Simulation summary

In2GaTe2Se in P-3m1 by HSE06 -> volume per atom 26.7 A^3/atom